[r2SCAN+rVV10 fit to orders] NaMnSb [P4/nmm, tetragonal], transition: Néel: Weiss temperature θ from a fit to spin-configuration energies = -1678 K, magnon bandwidth from energy mapping = 127 meV, spin-wave velocity v_sw from exchange constants fitted to different magnetic orders = 27.0 km/s
[r2SCAN+U fit to orders] Sr₂Fe₃O₄Cl₂ [I4/mmm, tetragonal], transition: Curie: Weiss temperature θ from a fit to spin-configuration energies = -325 K
[r2SCAN+U fit to orders] Li2FeO3 [C2], transition: Néel: Weiss temperature θ from a fit to spin-configuration energies = -21 K, spin-wave velocity v_sw from exchange constants fitted to different magnetic orders = 2.5 km/s
[r2SCAN+U fit to orders] Ba₂BiFeO₆ [Fm3̄m, cubic], transition: Néel: Weiss temperature θ from a fit to spin-configuration energies = -727 K, magnon bandwidth from energy mapping = 56 meV, spin-wave velocity v_sw from exchange constants fitted to different magnetic orders = 34.9 km/s
[r2SCAN+U fit to orders] KBiFe₂O₅ [P4/mmm, tetragonal], transition: Néel: Weiss temperature θ from a fit to spin-configuration energies = -1262 K, magnon bandwidth from energy mapping = 112 meV, spin-wave velocity v_sw from exchange constants fitted to different magnetic orders = 33.8 km/s
[r2SCAN+U fit to orders] La₂ZnNiO₅ [Ima2, orthorhombic], transition: Néel: Weiss temperature θ from a fit to spin-configuration energies = -470 K, magnon bandwidth from energy mapping = 106 meV, spin-wave velocity v_sw from exchange constants fitted to different magnetic orders = 45.1 km/s
[r2SCAN+U fit to orders] MnFe2O4 [Ima2], transition: Néel: Weiss temperature θ from a fit to spin-configuration energies = -1176 K; vs expt.: MnFe2O4 (spinel, Fd-3m): Curie-Weiss temperature 580 K (polycrystal, magnetic susceptibility)
[r2SCAN+U fit to orders] MoF3 [R-3c], transition: Néel: Weiss temperature θ from a fit to spin-configuration energies = -52 K, magnon bandwidth from energy mapping = 10 meV, spin-wave velocity v_sw from exchange constants fitted to different magnetic orders = 3.6 km/s
[r2SCAN+U fit to orders] BiCoO₃ (bismuth cobaltite) [Pbcm, orthorhombic], transition: Néel: Weiss temperature θ from a fit to spin-configuration energies = -629 K, magnon bandwidth from energy mapping = 84 meV, spin-wave velocity v_sw from exchange constants fitted to different magnetic orders = 31.1 km/s
[r2SCAN+U fit to orders] RaBaFe4O8 [P312], transition: Néel: Weiss temperature θ from a fit to spin-configuration energies = -1441 K, magnon bandwidth from energy mapping = 142 meV, spin-wave velocity v_sw from exchange constants fitted to different magnetic orders = 45.9 km/s
[r2SCAN+U+rVV10 fit to orders] Mn₁₂F₂₃ [Imm2, orthorhombic], transition: Curie: Weiss temperature θ from a fit to spin-configuration energies = -23 K
[r2SCAN+U fit to orders] Fe₃CrO₆ [Cm, monoclinic], transition: Curie: Weiss temperature θ from a fit to spin-configuration energies = -1160 K
[r2SCAN+U fit to orders] CsNiCl₃ (cesium nickel chloride) [P6₃/mmc, hexagonal], transition: Néel: Weiss temperature θ from a fit to spin-configuration energies = -11 K; vs expt.: Curie-Weiss temperature -69 K (magnetic susceptibility)
[r2SCAN fit to orders] CrO [P42/mmc], transition: Néel: Weiss temperature θ from a fit to spin-configuration energies = -1281 K, magnon bandwidth from energy mapping = 189 meV
[r2SCAN+U fit to orders] NiVO(PO₄) [C2/c, monoclinic], transition: Curie: Weiss temperature θ from a fit to spin-configuration energies = 62 K
[r2SCAN+U fit to orders] CsCr₃O₈ [P3̄m1, trigonal], transition: Néel: Weiss temperature θ from a fit to spin-configuration energies = -65 K
[r2SCAN+rVV10 fit to orders] Sr₂Fe₂O₅ [C2/c, monoclinic], transition: Néel: Weiss temperature θ from a fit to spin-configuration energies = -1623 K, magnon bandwidth from energy mapping = 155 meV, spin-wave velocity v_sw from exchange constants fitted to different magnetic orders = 50.4 km/s
[r2SCAN+U+rVV10 fit to orders] KMnO2 [C2/m], transition: Néel: Weiss temperature θ from a fit to spin-configuration energies = -200 K
[r2SCAN+U+rVV10 fit to orders] Mn₇S₂Cl₁₀ [P2/m, monoclinic], transition: Curie: Weiss temperature θ from a fit to spin-configuration energies = -76 K, magnon bandwidth from energy mapping = 25 meV
[r2SCAN fit to orders] CoReO4Br [P63mc], transition: Curie: Weiss temperature θ from a fit to spin-configuration energies = 20 K, magnon bandwidth from energy mapping = 5 meV, magnon stiffness by total-energy mapping analysis = 13 meV Å²
[r2SCAN+U fit to orders] KNiCrF6 [F-43m], transition: Curie: Weiss temperature θ from a fit to spin-configuration energies = 134 K, magnon bandwidth from energy mapping = 61 meV, magnon stiffness by total-energy mapping analysis = 68 meV Å²
[r2SCAN+U fit to orders] NiCoF₆ [P2₁/c, monoclinic]: Weiss temperature θ from a fit to spin-configuration energies = -320 K
[r2SCAN+U fit to orders] Ni2O(SO4) [I41/amd], transition: Néel: Weiss temperature θ from a fit to spin-configuration energies = 6 K
[r2SCAN+U+rVV10 fit to orders] Cs₂Co₃Cl₈ [Cmmm, orthorhombic]: Weiss temperature θ from a fit to spin-configuration energies = -260 K